gas-phase reaction SiBr4 + HF → SiFBr3 + HBr by CCSD(T)//PBE0-D3(BJ) => heat of reaction at 298 K (ΔH, negative if exothermic) -53.9 kJ/mol